First-principles data

free-standing (110) slab of tetragonal (P42/nmc) Hf0.5Zr0.5O2 with 6 cation layers, indexed on a 3.6 × 3.6 × 5.2 Å cell, Hf and Zr in alternate planes, with 2 × (O replaced by 2 F) on each face per 26 Å² cell by HSE06 on r2SCAN+rVV10 geometries (remark: this method missed its lab check; it may have no barrier to the lower form; only metastable; the k-mesh can miss a band edge) => ionisation energy from the bulk band edge (mean of both faces) 9.09 eV
unsupported 7-cation-layer (011) slab cleaved from ferroelectric o-HfO2 (Pca21), polar axis c, bare by HSE06 on r2SCAN+rVV10 geometries (remark: not checked against measurements; it may have no barrier to the lower form; only metastable; the k-mesh can miss a band edge) => ionization energy (IE) of the surface toward which the polarization points 4.79 eV, ionization potential (IP) of the negative polar face 6.99 eV, χ (P⁺ surface) 1.52 eV, depth of the conduction band minimum below the vacuum level of the negative polar face 3.72 eV, calculated band gap (counting any surface states) 3.27 eV
slab model of the monoclinic ZrO2 (110) surface (P21/c, free-standing, 8 cation layers), with 1 × (O replaced by 2 F) on each face per 39 Å² cell by r2SCAN+rVV10 (remark: the same calculation in HSE06 missed its lab check; the k-mesh can miss a band edge) => ionisation energy from the bulk band edge (mean of both faces) 8.32 eV